Calculated properties

| crystal | system | method | remark | highest-frequency Γ mode without LO–TO splitting [cm⁻¹] |
|---|---|---|---|---|
| 1T-hafnium diselenide | at a pressure of 3 GPa | PET-OMat-S+D3(BJ) (machine-learned potential) | without LO-TO splitting | 229 |